Computed values

We ran r2SCAN on ordered Ga0.2Al0.8P in R3m and found that its average electron effective mass is 0.33 m_e.